With mBJ, we obtain for Mg4CuGaO6 in P2/m, monoclinic (P = 4 GPa) (remark: doubtful) a hole effective mass mh* harmonically averaged over directions of 4.667 m₀.